* Mg7 P1 Te8 (space group Cm, no. 8), dopants on mutually distant sites: r2SCAN meta-GGA pair interaction energy E_int (negative values indicate attraction) -0.079 eV
* Al7 Cd1 In6 Mg2 Sr4 (space group Amm2, no. 38), dopant pair: middle: optB88-vdW (remark: doubtful: it includes the strain energy of another functional's geometry) pair interaction energy E_int (negative values indicate attraction) 0.061 eV
* Al6 As10 Ga9 P3 Te2 (space group P1, no. 1), pair in the close arrangement: SevenNet-0+D3(BJ) (machine-learned potential) (remark: doubtful: a label or description may not fit the structure that was computed) pair interaction energy E_int (negative values indicate attraction) 0.153 eV
* Al5 Cd1 Co6 Si3 (space group P31m, no. 157), dopant pair: middle: OFR2 (remark: doubtful: it includes the strain energy of another functional's geometry) pair interaction energy E_int (negative values indicate attraction) -0.199 eV